crystal  symmetry  case  functional  remark  result  measured
Nb3Br8  P-3m1  -  HSE06+D3(BJ)  -  D(E) averaged from about 0.4 eV below to about 0.4 eV above E_F 0.251 states/eV per atom  -
PdAl  P213  Fe substituting for Al, 1 in 16  PBEsol  -  D(E) averaged from about 0.4 eV below to about 0.4 eV above E_F 0.332 states/eV per atom; DOS spin polarization near E_F -6.99 %; total magnetic moment per cell 3.808 Bohr magnetons; highest spin moment of any atom 3.168 Bohr magnetons  -
MgTi2Rh3  P4/mmm  -  r²SCAN+rVV10  -  D(E) averaged from about 0.4 eV below to about 0.4 eV above E_F 0.742 states/eV per atom  -
ScRuGa  P-62m  neutral point defect Ru_Ga (next to 3 Ru and 6 Sc), supercell of 27 atoms  HSE06  -  D(E) averaged from about 0.4 eV below to about 0.4 eV above E_F 0.356 states/eV per atom  -
CrB2  P63/mmc  neutral Cr-on-B antisite (site 2 of 3), 48-atom cell  r²SCAN+rVV10  -  D(E) averaged from about 0.4 eV below to about 0.4 eV above E_F 0.358 states/eV per atom  -
SrRh6SbAs3  P-6m2  neutral As-on-Rh antisite (4-fold site), 33-atom cell  r2SCAN  -  D(E) averaged from about 0.4 eV below to about 0.4 eV above E_F 0.482 states/eV per atom  -
Sr2Au4ZnSi3  C222  point defect Al_Si (5-fold site), 1-in-9 replacement  HSE06  -  D(E) averaged from about 0.4 eV below to about 0.4 eV above E_F 0.327 states/eV per atom  -
La2Co2GeSi  P4mm  neutral point defect Va_Co, supercell of 24 atoms  r2SCAN  doubtful  D(E) averaged from about 0.4 eV below to about 0.4 eV above E_F 0.620 states/eV per atom; DOS spin polarization near E_F 2.08 %; total magnetic moment per cell 3.939 Bohr magnetons; highest spin moment of any atom 1.135 Bohr magnetons  -
B2 CoFe  -  -  LDA  -  D(E) averaged from about 0.4 eV below to about 0.4 eV above E_F 1.063 states/eV per atom; DOS spin polarization near E_F -67.07 %; highest spin moment of any atom 2.560 Bohr magnetons  ordered moment 2.9 μB (for Fe)
Nb3WVC5  R3m  neutral Nb vacancy (site 2 of 3), 40-atom cell  HSE06  -  D(E) averaged from about 0.4 eV below to about 0.4 eV above E_F 0.308 states/eV per atom  -
Cd2Ge2PBi3  C2  -  PBEsol  -  D(E) averaged from about 0.4 eV below to about 0.4 eV above E_F 0.164 states/eV per atom  -
Sb4AsTe7  P-3m1  point defect Cl_Te (site 4 of 4), 14.3% Cl-doped  rVV10  -  D(E) averaged from about 0.4 eV below to about 0.4 eV above E_F 0.404 states/eV per atom  -